Relaxed structures from a DFT study of the aqueous cleavage of the Si-N bond of SiF3-N(SiH3)2 (a cluster model of silicon nitride) by H3PO4; 4 further explicit waters

They can include metastable forms and fragments. Learned potentials proposed many of the starting structures.

The reactants' complex (3 F, 17 H, 1 N, 8 O, 1 P and 3 Si atoms, singlet), relaxed in B3LYP-D4 in a continuum of water:
33
pbc="F F F"
F -1.586 0.501 1.965
Si -0.056 0.936 1.979
F 0.877 -0.36 2.056
F 0.118 1.489 3.484
N 0.391 2.201 0.961
Si -0.419 2.607 -0.558
Si 1.689 3.308 1.424
O 1.946 -0.312 -1.37
P 0.548 -0.966 -1.161
O 0.835 -2.375 -0.526
O 0.07 -1.15 -2.64
O -0.423 -0.178 -0.337
O 3.487 -0.004 0.676
O -2.436 -1.717 -2.894
O -2.831 -1.421 -0.208
O -1.174 -3.38 0.767
H 0.291 2.118 -1.756
H -0.362 4.094 -0.601
H -1.836 2.197 -0.54
H 2.589 2.614 2.371
H 1.151 4.536 2.055
H 2.425 3.677 0.193
H 2.544 -0.208 -0.551
H 0.055 -2.792 -0.016
H -0.917 -1.393 -2.758
H 3.017 -0.326 1.463
H 4.284 -0.554 0.615
H -2.752 -1.669 -1.957
H -2.578 -2.636 -3.169
H -2.05 -0.816 -0.156
H -3.562 -0.973 0.244
H -1.418 -4.263 0.45
H -1.916 -2.786 0.496

The products' complex (3 F, 17 H, 1 N, 8 O, 1 P and 3 Si atoms, singlet), relaxed in B3LYP-D4 in a continuum of water:
33
pbc="F F F"
F -1.814 0.153 -0.934
Si -0.652 0.379 -2.135
F -1.764 1.112 -3.073
F 0.491 0.585 -3.399
N -0.485 -2.071 0.552
Si -2.258 -2.236 0.994
Si 0.684 -3.386 1.041
O 0.248 1.409 -1.152
P 1.142 1.375 0.131
O 2.353 0.434 -0.179
O 0.396 0.555 1.245
O 1.495 2.759 0.542
O -0.536 4.219 1.672
O -0.363 -1.265 -2.105
O -1.473 1.802 2.438
O 3.136 0.483 -2.636
H -2.973 -2.559 -0.251
H -2.309 -3.357 1.956
H -2.673 -0.969 1.615
H 0.704 -3.385 2.515
H 1.984 -3.017 0.45
H 0.138 -4.638 0.485
H -0.424 -1.922 -0.49
H 2.264 0.569 -3.075
H -0.361 1.05 1.753
H -1.06 4.641 0.975
H -1.42 1.72 3.403
H 0.331 -1.586 -2.701
H 0.221 3.788 1.204
H -1.238 2.748 2.235
H -0.137 -1.157 0.927
H 2.727 0.48 -1.129
H 3.625 1.287 -2.873

An intermediate (3 F, 17 H, 1 N, 8 O, 1 P and 3 Si atoms, singlet), relaxed in B3LYP-D4 in a continuum of water:
33
pbc="F F F"
F -1.021 0.108 2.079
Si 0.48 0.776 1.558
F 2.016 1.435 1.14
F 0.812 1.116 3.121
N -0.325 1.869 0.482
Si -2.075 1.914 0.438
Si 0.626 2.941 -0.531
O 3.027 -1.722 -0.052
P 1.477 -1.627 -0.104
O 0.875 -2.992 -0.063
O 1.151 -0.826 -1.418
O 0.977 -0.767 1.094
O 4.29 0.5 0.019
O -1.385 -1.015 -2.232
O -2.564 -2.079 1.645
O -1.628 -3.018 -0.517
H -2.471 3.002 -0.489
H -2.679 2.216 1.757
H -2.662 0.656 -0.088
H 1.368 3.96 0.249
H -0.321 3.665 -1.415
H 1.573 2.213 -1.406
H 3.562 -0.843 -0.059
H -0.619 -3.094 -0.314
H 0.198 -0.844 -1.727
H 3.561 1.037 0.394
H 4.452 0.865 -0.865
H -1.488 -1.212 -3.178
H -1.971 -0.26 -2.054
H -3.478 -1.761 1.568
H -2.023 -1.28 1.831
H -1.676 -2.291 -1.209
H -2.061 -2.641 0.348

An intermediate (3 F, 17 H, 1 N, 8 O, 1 P and 3 Si atoms, singlet), relaxed in B3LYP-D4 in a continuum of water:
33
pbc="F F F"
F -0.59 1.028 2.929
Si -0.293 1.292 1.321
F -0.909 2.793 1.392
F 1.312 1.08 1.562
N 0.15 1.64 -0.553
Si -1.242 2.262 -1.541
Si 1.67 2.604 -0.805
O -1.269 -2.202 1.896
P -2.211 -1.083 1.328
O -2.913 -1.602 0.032
O -3.191 -0.647 2.342
O -1.238 0.045 0.79
O 2.716 -1.308 2.331
O 0.999 -2.555 0.685
O 0.812 -0.946 -1.498
O -1.733 -1.433 -2.226
H -1.179 3.736 -1.474
H -2.505 1.749 -0.983
H -1.025 1.788 -2.922
H 1.718 3.658 0.225
H 1.569 3.203 -2.155
H 2.815 1.68 -0.732
H -0.403 -2.378 1.395
H 0.379 0.685 -0.928
H 1.244 -3.481 0.537
H 1.694 -2.173 1.29
H 3.645 -1.313 2.052
H 2.418 -0.392 2.194
H 0.961 -1.567 -0.74
H -0.764 -1.297 -2.061
H 1.571 -1.047 -2.091
H -2.406 -1.557 -0.863
H -1.801 -2.259 -2.729

An intermediate (3 F, 17 H, 1 N, 8 O, 1 P and 3 Si atoms, singlet), relaxed in B3LYP-D4 in a continuum of water:
33
pbc="F F F"
F -1.63 0.164 1.718
Si 0.046 0.546 1.654
F 1.736 0.831 1.649
F 0.066 0.579 3.284
N -0.252 1.953 0.693
Si -1.854 2.657 0.638
Si 1.066 2.733 -0.156
O 2.617 -2.052 0.588
P 1.19 -1.837 0.051
O 0.598 -3.252 -0.033
O 1.282 -1.12 -1.312
O 0.295 -1.004 0.995
O 4.163 -0.061 0.722
O -0.781 -0.054 -2.228
O -2.661 -1.023 -0.518
O -1.803 -3.57 -0.593
H -2.793 1.917 -0.238
H -1.715 4.03 0.091
H -2.446 2.773 1.991
H 1.937 3.538 0.737
H 0.466 3.657 -1.151
H 1.901 1.76 -0.894
H 3.278 -1.249 0.596
H -0.426 -3.378 -0.289
H 0.408 -0.676 -1.715
H 4.427 0.278 -0.149
H 3.506 0.578 1.06
H -1.537 -0.371 -1.668
H -0.971 -0.363 -3.128
H -2.4 -0.625 0.34
H -3.595 -0.792 -0.644
H -1.908 -3.903 -1.499
H -2.21 -2.662 -0.59
